Relaxed structures from a DFT study of interstitial Si in Zn4SeS3 (P-43m)

They can include metastable forms and reference structures, such as a clean host or a free molecule. Learned potentials proposed many of the starting structures, and made any amorphous part.

A periodic cell (S36Se12SiZn48, charge -1, atomic moments summing to 0.5 μB), relaxed in r2SCAN:
97
Lattice="5.4591 10.9182 5.4591 5.4591 5.4591 -10.9182 -5.4591 10.9182 -5.4591" pbc="T T T"
Zn 1.391 17.757 -14.984
S 2.637 16.337 -13.614
Zn 1.335 14.917 -12.304
Zn 3.909 17.704 -12.265
S 2.705 13.625 -10.913
Se -0.036 16.36 -10.911
Se 5.428 16.371 -10.917
S 2.667 19.095 -10.882
Se 5.369 21.85 -10.897
Zn 4.07 9.444 -9.602
Zn 1.376 12.284 -9.514
Zn -1.42 14.951 -9.504
Zn 4.041 14.961 -9.527
Zn 1.345 17.762 -9.502
Zn 6.788 17.774 -9.484
Zn 4.02 20.413 -9.501
S 2.74 10.826 -8.297
S 5.501 13.635 -8.258
S 2.734 5.477 -8.179
S 0.046 8.232 -8.159
S 5.455 8.177 -8.204
S -0.013 13.623 -8.188
S 2.706 16.367 -8.201
S 8.115 16.411 -8.179
S 5.407 19.1 -8.165
S 2.734 21.812 -8.184
S 8.159 21.849 -8.196
S 5.408 24.537 -8.195
Zn 4.145 12.161 -7.075
Zn 6.861 9.5 -6.887
Zn 1.412 9.562 -6.85
Zn -1.41 12.284 -6.855
Zn 6.842 14.97 -6.877
Zn 6.838 20.428 -6.873
Zn 1.351 20.474 -6.885
Zn 4.049 6.883 -6.842
Zn 1.422 14.938 -6.85
Zn 3.975 17.784 -6.847
Zn 4.045 23.202 -6.847
S 2.802 13.425 -5.757
Se 5.486 10.902 -5.489
S -2.748 13.628 -5.47
S 8.178 13.655 -5.481
Se 0.005 16.363 -5.462
Se 5.444 16.394 -5.482
Se 10.884 16.38 -5.452
S 8.155 19.07 -5.49
S 2.676 19.17 -5.515
Se 5.441 21.804 -5.456
Se 0.074 5.436 -5.397
S 2.737 8.225 -5.438
S -2.733 8.281 -5.379
Se 0.022 10.953 -5.428
S 2.733 24.537 -5.441
Zn 4.373 14.581 -4.382
Zn 6.944 12.251 -4.102
Zn -1.412 14.966 -4.072
Zn 9.49 14.976 -4.062
Zn 1.248 17.966 -4.059
Zn 1.425 6.874 -4.032
Zn -1.407 9.583 -4.025
Zn 4.062 9.572 -4.042
Zn 1.419 12.45 -4.049
Zn 6.834 17.784 -4.025
Zn 4.038 20.385 -4.048
S 2.514 14.913 -3.194
S 2.733 5.446 -2.72
S -0.003 8.209 -2.729
S 5.421 8.195 -2.726
S 2.723 10.988 -2.734
S -0.223 13.533 -2.679
S 5.639 13.557 -2.734
S -0.184 19.286 -2.736
S 2.716 21.807 -2.726
Si 2.439 16.896 -2.443
Zn -1.42 17.801 -1.454
Zn 1.396 4.033 -1.42
Zn 4.069 6.82 -1.392
Zn -1.417 6.867 -1.421
Zn 1.397 9.552 -1.426
Zn 4.03 12.445 -1.431
Zn 6.904 14.974 -1.38
Zn 1.369 20.421 -1.392
Zn 1.216 14.809 -1.262
Zn 4.161 17.807 -1.284
Se -0.009 5.444 -0.04
S 2.717 8.199 -0.047
Se 5.408 10.964 -0.035
S 2.698 13.63 0.099
Zn 1.417 6.841 1.329
Zn 3.946 9.623 1.348
Zn 6.845 12.275 1.401
Zn 4.053 15 1.42
Zn 1.387 17.792 1.36
S 2.709 5.461 2.701
S 5.449 13.629 2.728
Zn 4.04 12.301 4.041

A periodic cell (S18Se6SiZn24, charge +1, atomic moments summing to 0.6 μB), relaxed in r2SCAN with forces of up to 0.12 eV/Å left:
49
Lattice="-5.4591 -5.4591 5.4591 -5.4591 5.4591 5.4591 -5.4591 0 -10.9182" pbc="T T T"
Zn -6.868 -1.4 -9.45
S -8.207 0.009 -8.164
Zn -6.841 1.422 -6.901
Zn -9.361 -1.314 -6.641
Se -5.426 0.023 -5.524
S -8.194 2.727 -5.539
S -8.093 -2.752 -5.382
Se -10.932 5.388 -5.424
Zn -9.537 -4.063 -4.111
Zn -6.781 -1.364 -4.085
Zn -9.528 1.46 -4.11
S -10.968 -2.729 -2.837
S -8.164 0.049 -2.835
S -2.703 0.057 -2.775
S -10.93 2.708 -2.726
Zn -9.606 -1.297 -1.639
Zn -4.02 -1.355 -1.465
Zn -6.896 1.489 -1.53
Zn -9.527 4.056 -1.454
Zn -12.33 1.381 -1.416
S -8.342 -2.828 -0.392
Se -10.887 -0.021 -0.064
Se -5.529 0.081 -0.098
S -8.17 2.76 -0.063
Si -6.27 -2.289 0.179
Zn -9.496 -4.047 1.329
Zn -12.298 -1.442 1.282
Zn -9.468 1.395 1.265
Zn -6.878 4.04 1.396
Zn -4.086 1.394 1.455
Zn -6.679 -1.284 2.264
S -10.876 -2.703 2.644
S -13.666 -0.095 2.59
S -10.84 2.719 2.629
S -5.489 2.736 2.736
S -8.273 0.115 2.872
S -5.257 -2.823 3.144
Zn -12.268 1.228 3.79
Zn -9.581 -1.432 4.103
Zn -6.899 -4.131 4.187
Zn -6.875 1.515 4.155
S -8.252 -2.753 5.475
Se -10.97 -0.012 5.458
Se -5.494 0.04 5.479
S -8.229 2.812 5.505
Zn -6.923 -1.38 6.828
Zn -9.589 1.461 6.86
S -8.222 0.028 8.153
Zn -9.522 -1.371 9.485

A periodic cell (S18Se6SiZn24, charge +1, atomic moments summing to 0.5 μB), relaxed in r2SCAN with forces of up to 0.14 eV/Å left:
49
Lattice="-5.4591 -5.4591 5.4591 -5.4591 5.4591 5.4591 -5.4591 0 -10.9182" pbc="T T T"
Zn -6.845 1.34 -6.863
Si -9.956 2.961 -5.654
S -8.228 -2.703 -5.435
Se -5.468 -0.011 -5.426
S -7.937 2.472 -5.034
Zn -9.538 -3.988 -4.017
Zn -6.868 -1.415 -4.049
Zn -9.597 1.158 -3.742
S -2.746 0.018 -2.757
S -10.978 -2.709 -2.689
S -10.996 2.709 -2.657
S -8.173 -0.146 -2.581
S -5.428 2.73 -2.636
Zn -4.084 -1.382 -1.466
Zn -6.884 -4.012 -1.401
Zn -6.858 1.385 -1.366
Zn -9.584 4.069 -1.405
Zn -9.566 -1.478 -1.288
Zn -12.392 1.399 -1.315
S -8.286 2.696 -0.083
Se -10.982 -0.026 0.028
Se -5.464 -0.044 -0.021
S -8.199 -2.755 0.056
Zn -7.038 4.141 1.197
Zn -4.059 1.376 1.311
Zn -9.555 -4.041 1.43
Zn -6.881 -1.381 1.406
Zn -1.4 -1.39 1.371
Zn -9.548 1.388 1.39
Zn -12.245 -1.301 1.616
S -5.649 2.723 2.389
S -5.456 -2.707 2.706
S -8.193 0.022 2.726
S -2.743 0.026 2.709
S -10.93 2.719 2.71
S -13.715 0.046 2.771
Zn -6.902 -4.004 3.991
Zn -4.044 -1.402 4.028
Zn -6.845 1.455 4.001
Zn -9.498 -1.357 4.08
Se -5.447 -5.369 5.434
S -8.184 -2.716 5.442
Se -10.933 0.046 5.424
Se -5.437 -0.005 5.433
S -8.17 2.795 5.38
Zn -9.541 1.521 6.741
Zn -6.852 -1.418 6.821
S -8.146 0.131 8.03
Zn -9.815 -1.09 8.841

A periodic cell (S18Se6SiZn24, charge +3, net moment 1 μB), relaxed in HSE06 with forces of up to 0.11 eV/Å left:
49
Lattice="-5.4591 -5.4591 5.4591 -5.4591 5.4591 5.4591 -5.4591 0 -10.9182" pbc="T T T"
Zn -7.009 1.347 -6.835
Se -5.492 0.036 -5.495
S -8.274 2.716 -5.469
Se -10.939 -5.362 -5.379
S -8.259 -2.79 -5.431
Zn -9.59 1.391 -4.077
Si -9.706 -3.987 -3.959
Zn -6.891 -1.22 -4.028
Zn -4.096 1.372 -4.019
S -10.959 2.744 -2.758
S -11.114 -2.699 -2.743
S -5.52 -2.732 -2.742
S -8.272 0.034 -2.711
S -2.747 -0.004 -2.72
S -5.489 2.685 -2.711
Zn -12.34 1.342 -1.575
Zn -9.479 -1.511 -1.513
Zn -6.886 1.391 -1.378
Zn -3.994 -1.298 -1.286
Zn -9.649 3.94 -1.299
Zn -6.891 -4.03 -1.214
S -8.285 -2.721 0.026
Se -10.917 -0.044 -0.05
Se -5.526 -0.014 0.016
S -8.19 2.75 0.002
Zn -12.306 -1.598 1.355
Zn -6.916 -1.395 1.409
Zn -1.483 -1.396 1.436
Zn -12.268 1.352 1.371
Zn -9.38 1.378 1.398
Zn -4.155 1.424 1.405
Zn -6.869 4.069 1.432
S -5.533 -2.753 2.713
S -13.664 -0.032 2.688
S -2.813 -0.004 2.714
S -8.206 -0.014 2.766
S -5.502 2.752 2.773
Zn -4.256 -1.303 3.932
Zn -9.578 -1.398 4.041
Zn -6.952 -3.997 4.052
Zn -6.885 1.408 4.072
Zn -4.099 4.073 4.064
S -8.294 -2.74 5.444
Se -10.947 -0.024 5.466
Se -5.525 -0.017 5.482
S -8.204 2.733 5.476
Zn -7.042 -1.352 6.771
Zn -9.586 1.427 6.83
S -8.295 0.007 8.169

A periodic cell (S18Se6SiZn24, charge +1, net moment 1 μB), relaxed in HSE06:
49
Lattice="-5.4591 -5.4591 5.4591 -5.4591 5.4591 5.4591 -5.4591 0 -10.9182" pbc="T T T"
Zn -6.995 1.264 -6.835
S -8.214 -2.92 -5.558
S -8.188 2.82 -5.574
Se -10.885 -0.09 -5.416
Se -5.495 -0.045 -5.44
Zn -6.59 -1.848 -4.321
Zn -9.766 1.714 -4.301
Zn -9.54 -4.184 -4.077
Zn -12.327 -1.494 -4.042
Zn -4.099 1.275 -3.948
S -7.976 0.989 -2.941
S -11.02 -2.938 -2.737
Si -8.218 -1.001 -2.714
S -2.733 -0.054 -2.657
S -11.006 2.801 -2.717
Zn -12.299 1.281 -1.514
Zn -4.049 -1.482 -1.406
Zn -9.523 4.052 -1.391
Zn -6.61 1.713 -1.153
Zn -9.812 -1.836 -1.118
Se -5.491 -0.084 -0.034
Se -10.889 -0.022 -0.022
S -8.178 -2.923 0.094
S -8.206 2.782 0.089
Zn -6.862 -1.486 1.405
Zn -12.306 -1.407 1.387
Zn -1.482 -1.391 1.373
Zn -9.394 1.264 1.399
Zn -4.1 1.346 1.381
Zn -6.853 4.068 1.478
S -5.47 -2.793 2.729
S -10.8 -2.636 2.727
S -13.649 -0.061 2.724
S -2.822 -0.071 2.715
S -5.464 2.678 2.722
S -8.084 -0.056 2.755
S -10.819 2.53 2.755
Zn -4.074 -1.488 4.049
Zn -6.864 -4.087 4.079
Zn -9.424 -1.369 4.102
Zn -12.307 1.274 4.078
Zn -6.807 1.355 4.09
S -8.188 2.672 5.446
Se -5.485 5.388 5.43
S -8.193 -2.786 5.473
Se -10.901 -0.062 5.493
Zn -9.527 1.384 6.837
S -8.19 -0.044 8.101
Zn -9.542 -1.372 9.415

A periodic cell (S18Se6SiZn24, charge -1, net moment 1 μB), relaxed in HSE06 with forces of up to 0.10 eV/Å left:
49
Lattice="-5.4591 -5.4591 5.4591 -5.4591 5.4591 5.4591 -5.4591 0 -10.9182" pbc="T T T"
S -8.19 -0.209 -8.143
Zn -9.52 -1.533 -6.804
Zn -6.975 1.117 -6.61
Se -10.845 0.031 -5.475
S -8.172 -2.781 -5.392
Se -5.381 -0.123 -5.335
S -8.231 2.624 -5.286
Zn -9.543 -4.229 -4.098
Zn -12.241 4.044 -4.088
Zn -6.889 -1.452 -3.965
Zn -9.516 1.34 -3.883
S -12.692 -2.608 -2.825
S -2.66 -0.053 -2.783
S -10.886 2.75 -2.685
S -8.123 -0.01 -2.61
Si -10.625 -3.015 -2.454
Zn -14.737 -1.476 -1.495
Zn -6.857 -4.071 -1.38
Zn -4.022 -1.363 -1.419
Zn -6.745 1.396 -1.369
Zn -12.318 1.458 -1.4
Zn -9.447 4.061 -1.397
Zn -9.505 -1.378 -1.26
Se -10.943 0.066 0.04
Se -5.301 0.066 0.041
S -8.118 2.721 -0.008
S -8.07 -2.708 0.08
Zn -9.425 -4.063 1.385
Zn -12.292 -1.446 1.374
Zn -6.784 -1.29 1.386
Zn -9.514 1.468 1.383
Zn -3.753 1.472 1.438
Zn -6.754 4.032 1.369
S -10.892 -2.767 2.649
S -5.502 -2.68 2.725
S -13.554 -0.067 2.743
S -8.142 0.093 2.679
S -5.334 2.72 2.669
S -10.895 2.725 2.785
Zn -9.565 -1.329 3.856
Zn -6.809 -4.108 4.006
Zn -6.75 1.45 4.007
S -8.251 -2.684 5.147
Se -5.403 5.341 5.325
Se -10.856 0.006 5.424
S -8.12 2.76 5.385
Zn -7.234 -1.02 6.477
Zn -9.592 1.593 6.759
S -8.309 0.292 8.126

A periodic cell (S18Se6SiZn24, charge +4), relaxed in DD-RSH-CAM with forces of up to 0.14 eV/Å left:
49
Lattice="-5.4591 -5.4591 5.4591 -5.4591 5.4591 5.4591 -5.4591 0 -10.9182" pbc="T T T"
Zn -6.992 1.311 -6.862
Se -5.531 0.027 -5.458
S -8.27 2.71 -5.523
Se -10.944 -5.384 -5.393
S -8.387 -2.853 -5.273
Si -9.697 -4.071 -4.063
Zn -9.583 1.42 -4.088
Zn -4.139 1.372 -3.974
Zn -6.894 -1.19 -3.925
S -10.929 -2.838 -2.833
S -5.509 -2.725 -2.732
S -2.753 0.011 -2.707
S -8.303 0.08 -2.677
S -10.978 2.747 -2.743
S -5.532 2.745 -2.701
Zn -12.277 1.227 -1.636
Zn -9.428 -1.528 -1.51
Zn -6.888 1.414 -1.362
Zn -3.98 -1.275 -1.261
Zn -9.698 3.934 -1.26
Zn -6.854 -3.906 -1.144
Se -10.876 -0.04 -0.046
Se -5.543 -0.013 0.015
S -8.184 2.787 -0.005
S -8.319 -2.701 0.096
Zn -12.279 -1.622 1.253
Zn -6.899 -1.389 1.44
Zn -1.501 -1.412 1.437
Zn -12.221 1.34 1.39
Zn -9.326 1.409 1.418
Zn -4.181 1.427 1.402
Zn -6.878 4.098 1.442
S -13.87 0.165 2.628
S -5.503 -2.78 2.701
S -2.818 -0.006 2.697
S -8.199 -0.009 2.78
S -5.523 2.761 2.77
Zn -4.28 -1.287 3.91
Zn -6.952 -3.979 4.037
Zn -4.106 4.066 4.03
Zn -9.571 -1.384 4.051
Zn -6.873 1.404 4.083
S -8.302 -2.759 5.444
Se -10.976 -0.02 5.442
Se -5.501 -0.012 5.496
S -8.2 2.729 5.465
Zn -6.987 -1.41 6.734
Zn -9.57 1.4 6.804
S -8.269 -0.052 8.127

A periodic cell (S18Se6SiZn24, charge +3, net moment 1 μB), relaxed in DD-RSH-CAM:
49
Lattice="-5.4591 -5.4591 5.4591 -5.4591 5.4591 5.4591 -5.4591 0 -10.9182" pbc="T T T"
Zn -7.011 1.338 -6.842
Se -5.492 0.026 -5.5
S -8.274 2.715 -5.477
S -8.285 -2.792 -5.433
Se -10.884 -5.304 -5.317
Zn -9.591 1.396 -4.078
Zn -6.905 -1.214 -4.033
Zn -4.088 1.355 -4.018
Si -9.669 -3.925 -3.908
S -11.131 -2.703 -2.778
S -10.952 2.76 -2.76
S -5.534 -2.741 -2.75
S -8.281 0.035 -2.704
S -2.737 -0.013 -2.706
S -5.479 2.671 -2.709
Zn -12.337 1.351 -1.589
Zn -9.503 -1.515 -1.52
Zn -6.889 1.388 -1.375
Zn -4.017 -1.322 -1.304
Zn -9.619 3.952 -1.313
Zn -6.914 -4.041 -1.217
Se -10.915 -0.04 -0.053
S -8.297 -2.716 0.026
Se -5.533 -0.023 0.012
S -8.18 2.755 0.008
Zn -12.296 -1.617 1.352
Zn -6.921 -1.401 1.41
Zn -1.47 -1.375 1.431
Zn -12.284 1.339 1.36
Zn -9.375 1.382 1.4
Zn -4.173 1.42 1.412
Zn -6.858 4.071 1.435
S -5.534 -2.767 2.708
S -13.672 -0.056 2.672
S -2.82 -0.005 2.711
S -8.207 -0.013 2.768
S -5.5 2.764 2.793
Zn -4.244 -1.327 3.937
Zn -9.578 -1.403 4.038
Zn -6.94 -4.007 4.067
Zn -6.878 1.4 4.079
Zn -4.103 4.095 4.086
S -8.309 -2.758 5.443
Se -10.946 -0.016 5.457
Se -5.51 -0.025 5.484
S -8.189 2.744 5.467
Zn -7.065 -1.343 6.75
Zn -9.577 1.434 6.818
S -8.3 0.01 8.17

A periodic cell (S18Se6SiZn24, charge +2), relaxed in DD-RSH-CAM with forces of up to 0.12 eV/Å left:
49
Lattice="-5.4591 -5.4591 5.4591 -5.4591 5.4591 5.4591 -5.4591 0 -10.9182" pbc="T T T"
Se -5.483 -0.008 -10.821
S -8.182 -0.019 -8.174
Zn -6.892 1.354 -6.834
Zn -9.535 3.991 -6.808
Se -5.441 -0.006 -5.49
S -8.166 -2.705 -5.389
Se -10.932 0.012 -5.381
S -8.151 2.726 -5.432
Si -10.955 -2.815 -5.028
Zn -8.97 -4.537 -4.223
Zn -6.769 -1.374 -3.995
Zn -9.461 1.407 -4.016
Zn -12.338 3.981 -3.972
S -11.001 -2.683 -2.794
S -2.738 -0.092 -2.767
S -8.137 0.004 -2.726
S -5.336 2.633 -2.668
S -10.881 2.712 -2.699
S -13.809 0.172 -2.527
Zn -9.438 -1.381 -1.417
Zn -4.052 -1.442 -1.379
Zn -6.813 1.373 -1.363
Zn -12.23 1.429 -1.335
Zn -9.497 3.984 -1.323
S -8.172 -2.766 -0.038
Se -10.896 -0.066 0.003
Se -5.409 -0.021 0.016
S -8.157 2.662 0.034
Zn -9.473 -4.104 1.369
Zn -12.159 -1.543 1.446
Zn -6.889 -1.38 1.352
Zn -9.499 1.349 1.411
Zn -4.054 1.375 1.425
Zn -6.822 3.995 1.395
S -5.509 -2.707 2.714
S -8.163 -0.022 2.746
S -10.879 2.689 2.735
S -5.43 2.699 2.766
S -13.454 -0.189 2.871
Zn -6.911 -4.144 3.905
Zn -4.079 -1.368 4.001
Zn -9.462 -1.408 4.069
Zn -12.215 1.385 4.115
Zn -6.872 1.392 4.057
S -8.076 -2.738 5.549
Se -10.852 -0.057 5.507
S -8.161 2.717 5.481
Zn -9.565 1.463 6.843
Zn -7.12 -1.07 7.032

A periodic cell (S18Se6SiZn24, charge +1, net moment 1 μB), relaxed in DD-RSH-CAM with forces of up to 0.10 eV/Å left:
49
Lattice="-5.4591 -5.4591 5.4591 -5.4591 5.4591 5.4591 -5.4591 0 -10.9182" pbc="T T T"
Zn -6.999 1.263 -6.837
S -8.217 -2.918 -5.556
S -8.183 2.827 -5.579
Se -10.875 -0.097 -5.403
Se -5.489 -0.032 -5.447
Zn -6.569 -1.852 -4.341
Zn -9.765 1.722 -4.303
Zn -9.54 -4.185 -4.079
Zn -12.327 -1.497 -4.044
Zn -4.098 1.275 -3.945
S -7.968 0.979 -2.949
S -11.021 -2.941 -2.741
Si -8.221 -1 -2.71
S -2.732 -0.053 -2.651
S -11.008 2.805 -2.712
Zn -12.303 1.281 -1.515
Zn -4.048 -1.485 -1.404
Zn -9.521 4.053 -1.392
Zn -6.608 1.721 -1.154
Zn -9.836 -1.848 -1.094
Se -5.502 -0.091 -0.046
Se -10.894 -0.008 -0.017
S -8.175 -2.925 0.095
S -8.211 2.785 0.091
Zn -6.86 -1.488 1.404
Zn -12.308 -1.407 1.388
Zn -1.484 -1.389 1.374
Zn -9.391 1.263 1.404
Zn -4.109 1.339 1.374
Zn -6.855 4.068 1.482
S -5.47 -2.793 2.729
S -10.796 -2.627 2.723
S -13.648 -0.059 2.724
S -2.831 -0.071 2.713
S -5.464 2.673 2.721
S -8.074 -0.055 2.756
S -10.82 2.531 2.759
Zn -6.863 -4.085 4.081
Zn -4.076 -1.489 4.05
Zn -9.42 -1.364 4.104
Zn -12.306 1.273 4.079
Zn -6.798 1.349 4.098
S -8.182 2.67 5.445
Se -5.485 5.384 5.43
S -8.198 -2.79 5.475
Se -10.903 -0.067 5.495
Zn -9.529 1.386 6.833
S -8.19 -0.042 8.092
Zn -9.543 -1.368 9.408

A periodic cell (S18Se6SiZn24), relaxed in DD-RSH-CAM:
49
Lattice="-5.4591 -5.4591 5.4591 -5.4591 5.4591 5.4591 -5.4591 0 -10.9182" pbc="T T T"
Zn -9.519 -1.514 -6.854
Zn -6.964 1.254 -6.813
S -8.224 -2.977 -5.599
S -8.208 2.846 -5.642
Se -10.844 -0.092 -5.384
Se -5.507 -0.104 -5.426
Zn -9.733 1.735 -4.272
Zn -6.712 -1.833 -4.23
Zn -9.527 -4.176 -4.062
Zn -12.279 -1.538 -4.029
Zn -4.13 1.276 -3.975
S -7.825 1.168 -3.08
S -10.998 -2.949 -2.706
Si -8.212 -0.827 -2.74
S -2.757 -0.05 -2.653
S -11.041 2.786 -2.714
Zn -12.295 1.239 -1.505
Zn -4.075 -1.506 -1.423
Zn -9.54 4.013 -1.383
Zn -9.735 -1.662 -1.189
Zn -6.64 1.731 -1.167
Se -5.519 -0.091 -0.058
S -8.209 -2.923 0.084
Se -10.949 -0.037 0.052
S -8.223 2.771 0.12
Zn -12.331 -1.476 1.416
Zn -6.871 -1.528 1.378
Zn -1.495 -1.39 1.381
Zn -9.403 1.233 1.416
Zn -4.116 1.322 1.369
Zn -6.877 4.065 1.492
S -5.467 -2.807 2.727
S -13.661 -0.094 2.74
S -2.835 -0.068 2.725
S -5.468 2.667 2.719
S -10.738 -2.602 2.762
S -8.043 -0.071 2.756
S -10.803 2.491 2.757
Zn -6.867 -4.101 4.077
Zn -9.385 -1.344 4.134
Zn -12.332 1.293 4.068
Zn -6.782 1.334 4.112
S -8.182 2.666 5.442
Se -5.487 5.386 5.438
S -8.183 -2.806 5.489
Se -10.928 -0.07 5.493
Zn -9.531 1.373 6.823
S -8.171 -0.056 8.053
Zn -9.553 -1.34 9.375

A periodic cell (S18Se6SiZn24, charge -1, net moment 1 μB), relaxed in DD-RSH-CAM:
49
Lattice="-5.4591 -5.4591 5.4591 -5.4591 5.4591 5.4591 -5.4591 0 -10.9182" pbc="T T T"
S -8.192 -0.232 -8.138
Zn -9.535 -1.541 -6.794
Zn -6.999 1.112 -6.605
Se -10.847 0.025 -5.454
S -8.176 -2.776 -5.389
Se -5.394 -0.133 -5.332
S -8.245 2.623 -5.277
Zn -9.535 -4.241 -4.106
Zn -12.238 4.041 -4.094
Zn -6.891 -1.463 -3.953
Zn -9.523 1.332 -3.868
S -12.696 -2.611 -2.821
S -2.664 -0.049 -2.795
S -5.43 -2.732 -2.659
S -10.891 2.755 -2.682
S -8.119 -0.014 -2.603
Si -10.632 -3.008 -2.468
Zn -14.718 -1.479 -1.505
Zn -6.866 -4.066 -1.385
Zn -4.016 -1.356 -1.416
Zn -6.741 1.398 -1.368
Zn -12.317 1.462 -1.395
Zn -9.45 4.064 -1.396
Zn -9.499 -1.376 -1.252
Se -10.939 0.067 0.041
Se -5.293 0.075 0.047
S -8.113 2.727 -0.011
S -8.059 -2.698 0.086
Zn -9.43 -4.061 1.372
Zn -12.288 -1.452 1.367
Zn -6.78 -1.274 1.392
Zn -9.517 1.484 1.381
Zn -3.729 1.467 1.44
Zn -6.748 4.031 1.373
S -10.889 -2.769 2.648
S -5.51 -2.682 2.723
S -13.549 -0.073 2.739
S -8.144 0.11 2.677
S -5.322 2.712 2.663
Zn -9.567 -1.32 3.845
Zn -6.808 -4.117 4.004
Zn -6.736 1.448 4.008
S -8.253 -2.687 5.132
Se -5.393 5.333 5.317
Se -10.866 0.008 5.413
S -8.118 2.752 5.381
Zn -7.255 -1.018 6.474
Zn -9.603 1.599 6.751
S -8.307 0.309 8.125

A periodic cell (S18Se6SiZn24, charge -2), relaxed in DD-RSH-CAM:
49
Lattice="-5.4591 -5.4591 5.4591 -5.4591 5.4591 5.4591 -5.4591 0 -10.9182" pbc="T T T"
Zn -6.784 -1.225 -9.481
Zn -9.485 -1.402 -6.795
Zn -7.05 1.339 -6.709
Se -5.121 0.209 -5.719
S -7.993 -2.691 -5.623
S -8.225 2.878 -5.431
Se -10.816 -5.244 -5.345
Zn -6.464 -1.271 -4.38
Zn -9.506 1.38 -4.042
Zn -9.381 -3.645 -3.918
Zn -4.122 1.332 -3.791
Si -7.795 0.149 -3.073
S -10.853 2.847 -2.784
S -11.318 -2.809 -2.719
S -2.672 -0.007 -2.577
S -8.358 -1.871 -2.521
Zn -12.226 1.43 -1.556
Zn -9.297 4.098 -1.554
Zn -6.953 -3.631 -1.491
Zn -6.832 1.376 -1.358
Zn -4.028 -1.402 -1.324
Zn -14.974 -1.227 -1.338
Zn -9.922 -1.885 -0.961
Se -10.828 0.105 -0.058
S -8.059 2.856 0.004
Se -5.406 0.016 0.097
S -8.168 -2.804 0.436
Zn -9.344 1.448 1.337
Zn -12.266 -1.266 1.367
Zn -6.799 4.233 1.39
Zn -6.811 -1.334 1.533
Zn -4.055 1.489 1.45
S -10.679 2.791 2.625
S -13.525 0.161 2.661
S -5.427 -2.706 2.81
S -10.928 -2.591 2.775
S -2.804 0.018 2.759
S -8.126 0.108 2.781
S -5.426 2.877 2.758
Zn -6.845 -3.993 4.145
Zn -9.568 -1.233 4.055
Zn -6.808 1.518 4.085
S -8.279 -2.648 5.421
Se -5.492 0.021 5.439
Se -10.966 0.222 5.391
S -8.097 2.817 5.541
Zn -6.946 -1.342 6.827
Zn -9.528 1.497 6.845
S -8.215 0.084 8.14

A periodic cell (S18Se6SiZn24, charge +3, atomic moments summing to 0.6 μB), relaxed in HSE06 with forces of up to 0.10 eV/Å left:
49
Lattice="-5.4591 -5.4591 5.4591 -5.4591 5.4591 5.4591 -5.4591 0 -10.9182" pbc="T T T"
Zn -7.008 1.336 -6.84
Se -5.49 0.024 -5.5
S -8.27 2.713 -5.475
S -8.283 -2.79 -5.42
Se -10.911 -5.332 -5.342
Zn -9.59 1.399 -4.076
Zn -6.893 -1.215 -4.024
Zn -4.092 1.365 -4.026
Si -9.683 -3.954 -3.923
S -11.13 -2.693 -2.768
S -10.957 2.752 -2.754
S -5.524 -2.739 -2.743
S -8.275 0.037 -2.709
S -2.743 -0.006 -2.714
S -5.476 2.679 -2.712
Zn -12.341 1.349 -1.577
Zn -9.492 -1.509 -1.525
Zn -6.88 1.39 -1.377
Zn -3.997 -1.301 -1.285
Zn -9.633 3.931 -1.298
Zn -6.904 -4.042 -1.223
Se -10.915 -0.041 -0.054
S -8.291 -2.719 0.016
Se -5.533 -0.019 0.015
S -8.179 2.745 0.01
Zn -12.289 -1.612 1.345
Zn -6.921 -1.404 1.405
Zn -1.474 -1.387 1.438
Zn -12.277 1.344 1.37
Zn -9.378 1.373 1.399
Zn -4.172 1.428 1.406
Zn -6.862 4.065 1.441
S -5.539 -2.762 2.71
S -13.656 -0.061 2.677
S -2.817 -0.001 2.71
S -8.207 -0.014 2.763
S -5.499 2.762 2.79
Zn -4.269 -1.299 3.92
Zn -9.576 -1.396 4.04
Zn -6.945 -4.005 4.063
Zn -6.885 1.405 4.073
Zn -4.094 4.088 4.08
S -8.302 -2.751 5.444
Se -10.95 -0.022 5.462
Se -5.519 -0.014 5.485
S -8.196 2.738 5.473
Zn -7.063 -1.342 6.755
Zn -9.592 1.431 6.821
S -8.3 0.015 8.171

A periodic cell (S18Se6SiZn24, charge +2), relaxed in HSE06:
49
Lattice="-5.4591 -5.4591 5.4591 -5.4591 5.4591 5.4591 -5.4591 0 -10.9182" pbc="T T T"
Se -5.474 -0.026 -10.829
S -8.188 -0.027 -8.17
Zn -6.899 1.337 -6.821
Zn -9.52 3.985 -6.822
Se -5.435 -0.012 -5.483
S -8.143 -2.714 -5.397
Se -10.93 0.02 -5.39
S -8.155 2.718 -5.431
Si -10.949 -2.82 -5.007
Zn -8.968 -4.533 -4.24
Zn -6.765 -1.373 -3.988
Zn -9.465 1.406 -4.011
Zn -12.343 3.98 -3.973
S -11.018 -2.677 -2.767
S -2.729 -0.078 -2.756
S -8.14 0.002 -2.725
S -5.348 2.639 -2.675
S -10.88 2.716 -2.699
S -13.795 0.16 -2.549
Zn -9.433 -1.379 -1.405
Zn -4.044 -1.433 -1.375
Zn -6.815 1.376 -1.363
Zn -12.22 1.417 -1.346
Zn -9.492 3.987 -1.328
S -8.17 -2.768 -0.032
Se -10.891 -0.062 0.006
Se -5.416 -0.022 0.017
S -8.154 2.67 0.034
Zn -9.476 -4.104 1.374
Zn -12.165 -1.539 1.439
Zn -6.887 -1.385 1.359
Zn -9.499 1.356 1.41
Zn -4.063 1.371 1.43
Zn -6.825 4.005 1.399
S -5.502 -2.713 2.716
S -8.165 -0.022 2.743
S -10.871 2.697 2.74
S -5.434 2.702 2.764
S -13.461 -0.177 2.857
Zn -6.903 -4.133 3.921
Zn -4.08 -1.379 4.011
Zn -9.473 -1.404 4.062
Zn -12.218 1.394 4.106
Zn -6.878 1.395 4.052
S -8.1 -2.739 5.547
Se -10.864 -0.051 5.498
S -8.165 2.716 5.482
Zn -9.569 1.457 6.838
Zn -7.108 -1.08 7.014
